First-principles data

CoZnTe2 (cobalt zinc telluride) (P-3m1), uniaxial strain ∥ [11-20]: +1.5% by RPBE → mean atomic volume 21.3 Å^3/atom